We ran PBEsol on Mg2CdZnSe4 (space group I-42m) and found that its VRH shear modulus G is 17.50 GPa, its Young's modulus E in the Hill approximation is 47.24 GPa, its elastic tensor component C11 is 66.75 GPa, its elastic tensor component C12 is 46.15 GPa, its elastic tensor component C13 is 45.20 GPa and its elastic tensor component C33 is 64.87 GPa. We ran r²SCAN+D3(BJ) on Sr3Al2As4 (space group C2/c) and found that its minimum optical phonon frequency ω_min at the Γ point (imaginary modes negative) is 58.60 1/cm, its ε∞ (isotropic average) is 8.013 and its orientationally averaged refractive index in the long-wavelength limit is 2.831. We ran HSE06 on Al2Ca3As4 (space group C2/c) (+2.4% isotropic strain within the (010) plane) and found that its lattice parameter along the a axis is 13.32 angstrom, its b-axis length is 10.02 angstrom, its c-axis lattice parameter is 6.796 angstrom, its volumetric mass density is 3.474 g/cm^3, its average nearest-neighbor distance is 2.628 angstrom and its smallest first-neighbour distance of calcium is 2.911 angstrom. When unstrained Al2Ca3As4 (C2/c) is measured, the density is 3.71 g/cm³ (X-ray density, X-ray diffraction). When SiSn (space group Imm2) is calculated with r²SCAN, the volume per atom is 29 Å3/atom.